## O diffusion within the Σ5 symmetric tilt grain boundary with (310) boundary plane and [001] tilt axis in fcc Ir
GGA-PBEsol results
remark: the same calculation in r2SCAN missed its lab check
ΔE_seg (reference: most stable solute site in bulk Ir, negative = segregation favored): -1.67 eV